{"compound": "WMoS2Se2", "space_group": "P-6m2", "method": "BEEF-vdW", "formation energy per atom [eV/atom]": -0.7}